| Formula | Case | Theory | Remark | Result |
|---|---|---|---|---|
| single Fe atom adsorbed on monolayer 1T-HfS2 | - | transition-state theory on r2SCAN+rVV10 | this method missed its lab check on barriers; may depend on the cell and k-mesh; assumes that the spin changes freely along the path | single-path hopping rate in the most favorable direction at 25 °C 1.1e-07 s⁻¹; single-path hopping rate in the most favorable direction at 100 °C 0.0010 s⁻¹; single-path hopping rate in the most favorable direction at 250 °C 34 s⁻¹; single-path hopping rate in the most favorable direction at 400 °C 11000 s⁻¹ |
| an O vacancy near the interface of SiO2 on the polar faces of 4H-SiC (model 3) | 5.2 Å into the amorphous SiO2 from interface 2, the C face, (000-1), of 4H-SiC against SiO2, at a site bonded to 2 Si, Fermi level at the VBM of 4H-SiC, against O2 molecules | HISS | one site in one model; not converged with the cell's size; not checked against measurements | defect formation energy E_f for q = +2 4.32 eV |
| Si(100)(2×1) with 0.5 ML NH2 and 0.5 ML H paired on each dimer, with NH2 confined to one side of the row | O atom (in CO2; bonded to C) of reacted CO2 (inserted into a surface Si-Si bond), coverage 0.85 × 10¹⁴ cm⁻² | PBEsol ΔSCF on r2SCAN+rVV10 geometries | other products may be lower; less sure, as electrons probably drifted into a level that the hole pulls down | O 1s core ionization energy (relative to the vacuum level of the surface with no adsorbate, calibrated using one experimental peak) 535.28 eV |
| N_O defect in a-Ga-Zn-O (Ga/Zn = 1/1) | O site originally coordinated by two Ga at 1.85 and 1.89 Å and one Zn at 1.97 Å | HISS | a learned potential made the glass; not checked against measurements, and a related check on crystals missed; a single hole may be bound too weakly; one site in one model; includes a lasting rearrangement of the glass | correlation energy U 0.31 eV |
| reaction Co(cyclo[CCHCHCHCH])(Cp)* → Co(Cp)* + cyclo[CCHCHCHCH]* on Co(0001) | - | harmonic transition-state theory on optB88-vdW//rev-vdW-DF2 | the same calculation in rev-vdW-DF2 missed its lab check on barriers; an adsorbate's ring lies on the surface, and has nearly left its metal; the saddle has no imaginary mode on a rigid slab | log₁₀ of the forward rate constant kf (s⁻¹) at 200 °C 5.3; log₁₀ of the forward rate constant kf (s⁻¹) at 300 °C 6.7; log₁₀ of the forward rate constant kf (s⁻¹) at 400 °C 7.6 |
| interstitial H near the interface of pseudomorphic Ge on Si(001) | 0.0 Å into the Si from interface 1, bonded to 1 Ge + 1 Si at charge +1, bonded to 1 Si at charge -1 | HISS | one site in one model; one charge is only metastable; the same calculation in HSE06 missed its lab check | thermodynamic transition level ε(0/-1) relative to the Ge valence band maximum -0.12 eV |
| Σ3 (111) symmetric tilt grain boundary about the [1-10] axis in CsCl-type RuAl, with Ti substituting for Al | 1.62 solutes per nm² of boundary | r2SCAN | not checked against measurements; the solute's site lies off the boundary plane | ΔE_seg, most stable site, referenced to the like site in bulk RuAl (negative for binding) 0.27 eV |
| solid Al2(C17H32N3)2(OMe)2(Me)2 (C17H32N3 has SMILES CCN(CC)C(=NC1CCCCC1)[N-]C1CCCCC1) | C2/c phase, molecular solid, 2 formula units in each primitive cell | rev-vdW-DF2 | - | dens. 1.133 g/cm3; unique-axis length 12.631 Å; lowest non-acoustic phonon frequency at the Gamma point 3 cm-1 |